Crystal; Symmetry; Case; Functional; Remark; Surface energy σ [J/m2]
hexagonal Hf₄C₂AsS(112̄0) surface; P6̄m2, No. 187; 8.4 Å thick layer; optB88-vdW; doubtful: it includes the strain energy of another functional's geometry; 2.48
orthorhombic Co₅Ga₆(001) surface; Immm, No. 71; 12.0 Å thick layer; r²SCAN; -; 1.55